DFT results

| crystal | symmetry | functional | CIELAB lightness L* | a* | b* | chroma C* |
|---|---|---|---|---|---|---|
| HfVCAs | P63mc | r2SCAN | 74 | 2 | 1 | 2 |
| Ba2In4Ga3Sn | P-4m2 | r2SCAN | 82 | 0.00 | -3 | 3 |
| Zr3RhPtAuZn3 | P-6 | r2SCAN | 81 | -3 | 3 | 4 |
| SrAgSb | P-62m | r2SCAN+rVV10 | 74 | -5 | -2 | 5 |
| Ni5IrGa6 | C2/m | r2SCAN | 72 | 2 | -1 | 2 |
| La2NiZnC | P4/mmm | r2SCAN | 81 | -5 | 6 | 8 |
| Zr5NbZn4 | P4/mmm | r2SCAN | 78 | -1 | -1 | 1 |
| La2PdZn7 | P-4m2 | r2SCAN | 83 | 0.00 | 4 | 4 |
| MgTiRuIr | F-43m | r2SCAN | 75 | 5 | -7 | 9 |
| CuAu4Zn2Sn | R-3m | r2SCAN | 91 | 3 | 5 | 6 |
| MgPtCuAu | Pmmm | r2SCAN | 84 | -2 | 7 | 7 |
| Sb2As | C2/m | r2SCAN+rVV10 | 94 | 0.00 | -1 | 1 |